{"compound": "antifluorite K2O", "space_group": "Fm-3m", "method": "DFT (r2SCAN)", "bulk elastic modulus [GPa]": 33}
{"compound": "Sc2GeAs", "space_group": "R-3m", "method": "DFT (r2SCAN)", "bulk elastic modulus [GPa]": 85}
{"compound": "vulcanite CuTe", "space_group": "Pmmn", "method": "r²SCAN+D4", "bulk elastic modulus [GPa]": 27}
{"compound": "BiTh3N3", "space_group": "C2/m", "method": "DFT (r2SCAN)", "bulk elastic modulus [GPa]": 110}
{"compound": "Ir2SiTe3", "space_group": "P21", "method": "r²SCAN+rVV10", "bulk elastic modulus [GPa]": 146}
{"compound": "VF4", "space_group": "Pmna", "method": "r²SCAN+U+rVV10", "bulk elastic modulus [GPa]": 30}
{"compound": "KBa6SrBi3Te3", "space_group": "R3", "method": "r²SCAN+rVV10", "bulk elastic modulus [GPa]": 27}
{"compound": "NaSc2Ti6Mo2N11", "space_group": "R-3m", "method": "DFT (r2SCAN)", "bulk elastic modulus [GPa]": 233}
{"compound": "Cs2NaAlAs2", "space_group": "Ibam", "method": "r²SCAN+rVV10", "bulk elastic modulus [GPa]": 23}
{"compound": "Cu6SbAs", "space_group": "I213", "method": "DFT (r2SCAN)", "bulk elastic modulus [GPa]": 98}
{"compound": "LiGdMg2Mo6O16", "space_group": "P3m1", "method": "r²SCAN+U", "bulk elastic modulus [GPa]": 125}
{"compound": "Mg26O25", "space_group": "Pmmm", "method": "DFT (PBEsol)", "bulk elastic modulus [GPa]": 62}
{"compound": "ZrPt", "space_group": "P63/mmc", "method": "DFT (r2SCAN)", "bulk elastic modulus [GPa]": 149}
{"compound": "Rb2Zr4O3N3", "space_group": "P3m1", "method": "DFT (r2SCAN)", "bulk elastic modulus [GPa]": 140}
{"compound": "Mg12Zn3RhTe16", "space_group": "I-43m", "method": "r²SCAN+rVV10", "bulk elastic modulus [GPa]": 42}
{"compound": "LiCu2MgAlTe4", "space_group": "Pnma", "method": "DFT (r2SCAN)", "bulk elastic modulus [GPa]": 43}
{"compound": "Nb2Ni5Pd", "space_group": "P21/m", "method": "DFT (r2SCAN)", "bulk elastic modulus [GPa]": 225}
{"compound": "V7Ir", "space_group": "I4/mmm", "method": "DFT (r2SCAN)", "bulk elastic modulus [GPa]": 226}
{"compound": "Zn24S23", "space_group": "Pm", "method": "DFT (r2SCAN)", "bulk elastic modulus [GPa]": 74}
{"compound": "HfZrO4", "space_group": "P212121", "method": "DFT (r2SCAN)", "bulk elastic modulus [GPa]": 233}
{"compound": "Ti2CS2", "space_group": "P-3m1", "method": "DFT (r2SCAN)", "bulk elastic modulus [GPa]": 47}
{"compound": "BaLaCuTiO6", "space_group": "P4/mmm", "method": "DFT (r2SCAN)", "bulk elastic modulus [GPa]": 164}
{"compound": "Hf6Tl3C4", "space_group": "P-6m2", "method": "DFT (r2SCAN)", "bulk elastic modulus [GPa]": 141}
{"compound": "CdZn7P16", "space_group": "C2", "method": "r²SCAN+rVV10", "bulk elastic modulus [GPa]": 78}
{"compound": "CsTi4W6In4", "space_group": "P4/mmm", "method": "DFT (PBEsol)", "bulk elastic modulus [GPa]": 63}
{"compound": "CuMg4O5", "space_group": "C2", "method": "r²SCAN+U", "bulk elastic modulus [GPa]": 166}
{"compound": "YBi2O4Cl", "space_group": "P4/mmm", "method": "r²SCAN+U", "bulk elastic modulus [GPa]": 77}
{"compound": "Ca2Ir2Sn", "space_group": "C2/c", "method": "DFT (r2SCAN)", "bulk elastic modulus [GPa]": 88}
{"compound": "Sm5Pt2In", "space_group": "I4/mcm", "method": "DFT (r2SCAN)", "bulk elastic modulus [GPa]": 60}
{"compound": "VNi12Si3", "space_group": "Im-3m", "method": "DFT (PBEsol)", "bulk elastic modulus [GPa]": 241}
{"compound": "VAs", "space_group": "P63/mmc", "method": "DFT (PBEsol)", "bulk elastic modulus [GPa]": 159}
{"compound": "CsHf3ZrN5", "space_group": "P63mc", "method": "r²SCAN+rVV10", "bulk elastic modulus [GPa]": 173}